Ba2YPd3Sb4 in C222, No. 21; N12; electronic density of states near the Fermi level (within about 0.4 eV) 0.410 states/eV per atom
Sr2CuZn7 in C222, No. 21, point defect Li_Zn (site 4 of 5), on 1 of 21 sublattice sites; DFT (r2SCAN); lattice constant a 6.169 Å; lattice constant b 6.216 Å; c-axis lattice parameter 10.38 Å; average distance from the impurity site to the 5 nearest atoms 2.664 Å; volume change per atom 0.762 %
Zr4Ti3SnO16 in Pmm2, No. 25; MACE-MPA-0 (machine-learned potential) (remark: doubtful: the cell and its end members may not have kept one structure); energy relative to the composition-weighted average of ZrTiO4 and ZrSnO4 in their Pmma forms 4.132 meV per atom
Ni8Si in I4/mmm; DFT (r2SCAN); lattice constant a 7.341 Å; c-axis lattice parameter 3.493 Å
Zn2Ga2Al3 in C2/m, No. 12, (100) face, thickness t = 22.8 Å; hybrid DFT (HSE06); electronic density of states near the Fermi level (within about 0.2 eV) 0.317 states/eV per atom
Ru4NiAl5 in P4/mmm, No. 123, (101) face, thickness t = 11.7 Å; BEEF-vdW; electron work function 4.08 eV
LiNbO2 in P63/mmc, Pt substituting for Nb, 1 in 8; DFT (r2SCAN); substitution energy 6.70 eV
In3Al2AsSb4 in C2, No. 5, (100) face, thickness t = 19.8 Å; DFT (LDA); conduction band minimum below the vacuum level 4.14 eV